DFT results

zinc blende GaAs in F-43m, #216, H-Si pair (H_i–Si_Ga), charge +1, spin 1/2, about C3v symmetry, nucleus: As with 1 H at 1.86 Å and 3 Ga at 2.43 Å, with the most spin | r2SCAN on HSE06 geometries (remark: this charge is never the stable one) | quadrupole coupling eQVzz/h of ⁷⁵As 98.1 MHz | net spin on the atom (in its Voronoi cell) 0.454 electrons